DFT results

r2SCAN+rVV10 on rev-vdW-DF2 geometries run on clean AlN(101̄0) surface, ordered monolayer of the carboxylic acid C19H38O2 (R-COOH → RCOO* + H*, R = octadecyl, H* on a surface anion), 4.32 molecules per nm², 2 per cell (remark: this kind of calculation missed its lab check; such changes were mostly too negative) finished: change in work function on coating (the step in the vacuum level, with no band bending) = -0.62 eV
HSE06 run on monoclinic zirconium(IV) oxide in P2₁/c, #14, nearest-neighbor Hf_Zr–Oᵢ pair, charge +1, spin 1/2, about C1 symmetry, nucleus: Zr with 7 O at 2.07 to 2.27 Å, 3.23 Å from the atom with the most spin (remark: this charge is never the stable one) finished: quadrupole coupling eQVzz/h of ⁹¹Zr = -14.7 MHz, field-gradient asymmetry η = 0.56, net spin on the atom (in its Voronoi cell) = -0.003 electrons, net s spin on the atom (in its PAW sphere) = -0.001 electrons, net d spin on the atom (in its PAW sphere) = -0.002 electrons